Calculated properties

## orthorhombic dirubidium chromate (Rb2CrO4) [#62]
r²SCAN results
rms vibrational amplitude of O in the a direction at 298 K: 0.158 Å
rms displacement of O along the b axis at 298 K: 0.169 Å
O c-axis RMS displacement at 298 K: 0.166 Å